HSE06 predicts that the (11-20) surface of NaIBr2 (P63/mmc) (9.2 Å film) has a calculated band gap of 2.58 eV.

HISS predicts that the (110) surface of LiSb3O4Cl2 (Amm2) (5.6 Å film) (remark: doubtful: the cell's symmetry or starting geometry may have kept it from a lower structure) has a calculated band gap of 3.55 eV.

HSE06 predicts that SnIn5(10-10) surface (R32, rhombohedral) (9.9 Å film) has a calculated band gap of 0.00 eV.

HSE06 predicts that CuAu2Sc3 (P4/mmm, tetragonal) has a calculated band gap of 0.00 eV.

HSE06 predicts that HgLiKF6(11-20) surface (P312, trigonal) (5.4 Å film) has a calculated band gap of 1.49 eV.

HSE06 predicts that a (100) film of Sn4CoMn (about 10 Å thick, with Pb for the outermost Sn) has a calculated band gap of 0.00 eV.

r²SCAN gives a (110) film of AlIr2W (about 10 Å thick, with Ni for the outermost Al) a calculated band gap of 0.00 eV.

As measured, bulk LuB12 (Fm-3m) has a band gap of 0 eV (a metal, no gap). HSE06 predicts that LuB12(0 0 1) surface (Fm-3m, cubic) (11.1 Å film) has a calculated band gap of 0.00 eV.